RPBE ΔSCF on r²SCAN+rVV10 geometries run on (2×2) phase of fcc-site O on Ir(111) at 1/4 ML coverage, surface Ir atom (bonded to 9 Ir, and to N of the adsorbate; 1.1 Å below the adsorbate-free surface's top heavy atom) beside reacted SiH3(NEt2) (split into C4H11NSi (on Ir and O), OH (with O from the slab, with no bond to the surface) and H (on Ir)), coverage 0.98 × 10¹⁴ cm⁻² (remark: its lab check passed, but had no case like this; other products may be lower) finished: Ir 4f7/2 core-level binding energy relative to E_F (calibrated against one experimental peak) = 60.69 eV, ΔE_B(Ir 4f7/2) relative to the substrate line = -0.11 eV